Simulation summary

## BaMgAs$_2$ (Fmm2)
r²SCAN+rVV10 results
formation enthalpy: -1.05 eV/atom

## NaCaBiF6 (P3)
r²SCAN results
formation enthalpy: -3.26 eV/atom

## RhSiTe$_3$ (R-3)
r²SCAN+rVV10 results
formation enthalpy: -0.32 eV/atom

## NiP$_4$O$_{11}$ (P2$_1$/c)
r²SCAN+U results
formation enthalpy: -2.23 eV/atom

## La$_2$YTe$_3$ (Immm)
r²SCAN+rVV10 results
formation enthalpy: -1.74 eV/atom

## KInGe$_2$O$_6$ (C2/c)
r²SCAN results
formation enthalpy: -1.91 eV/atom

## AcReO4F2 (P1)
r²SCAN results
formation enthalpy: -2.91 eV/atom

## Gd$_3$MnI$_3$ (P2$_1$/m)
r²SCAN+rVV10 results
formation enthalpy: -1.03 eV/atom

## Ga$_4$SnSe$_7$ (Pc)
r²SCAN+rVV10 results
formation enthalpy: -0.66 eV/atom

## Y$_2$Co$_3$NiAs$_4$ (P-4m2)
r²SCAN results
formation enthalpy: -0.74 eV/atom

## CaAu2BiSb (P21/m)
r²SCAN+rVV10 results
formation enthalpy: -0.47 eV/atom

## CaPt3In6 (P21/m)
r²SCAN results
formation enthalpy: -0.62 eV/atom